Simulation summary

formula  system  theory  remark  result
a free-standing (112) film of 7 cation layers cut from tetragonal (P42/nmc) HfO2  indexed on a 3.6 × 3.6 × 5.2 Å cell, bare  one-shot HSE06 on r²SCAN+rVV10 orbitals and geometries  not checked against measurements; the k-mesh can miss a band edge  electron affinity (from the bulk band edge, mean of both faces) 1.58 eV
free-standing (0001) film of hexagonal La2O3, space group P-3m1, 4 cation layers thick  indexed on a 3.9 × 3.9 × 6.1 Å cell, 2×2 cell, with 1 NH3 taken up on each face per 53 Å² cell  one-shot HSE06 on r²SCAN+rVV10 orbitals and geometries  not checked against measurements; sensitive to the arrangement of H; the k-mesh can miss a band edge  electron affinity (from the bulk band edge, mean of both faces) -0.21 eV
substrate-free ZrO2 film with a thickness of 8 cation layers, cut parallel to the (101) plane of the polar Pca21 crystal  polar axis c, at +1.5% biaxial strain, bare  r²SCAN+rVV10  not checked against measurements; it may have no barrier to the lower form; only metastable; the k-mesh can miss a band edge  electron affinity (polarization's positive face) 2.37 eV; electron affinity (polarization's negative face) 3.55 eV; computed band gap (counting any surface states) 2.90 eV